Calculated properties

Gd2S3-type Y2O3, (001) biaxial strain, ε = +0.8% / GGA-PBEsol / strain-induced change in total energy: 1.448 meV/atom / direction-averaged in-plane stress σip (positive for tension): 2.366 GPa
tetragonal Nb5Pt3 (space group P-4m2, No. 115) / PET-MAD-S 1.6 (machine-learned potential) / atomic volume: 16.9 A^3/atom
Sn4Si9C (space group Cm), +0.8% uniaxial strain along [001] / GGA-PBEsol / calculated band gap: 0.00 eV
triclinic ScGaNb2O8 (space group P-1, No. 2), (010) biaxial strain, ε = +4.5% / HSE / calculated min. direct gap: 4.341 eV
orthorhombic CdMg4S3Te2 (space group Imm2, No. 44) / PET-OMAD-S (machine-learned potential) / bulk modulus: 46 GPa
rhombohedral In7P2As3Sb2 (space group R3m, No. 160) / DFT-LDA (remark: doubtful: it includes the strain energy of another functional's geometry) / formation energy: -0.15 eV per atom
monoclinic FeCoPd4Ni5 (space group Cm, No. 8), (001) biaxial strain, ε = -1.5% / GGA-PBEsol / magnetization M: 0.84 μB/atom
hexagonal AuNiSn (space group P-62m, No. 189), (11-20) biaxial strain, ε = +1.6% / GGA-PBEsol (remark: doubtful) / strain-induced change in total energy: 1.216 meV/atom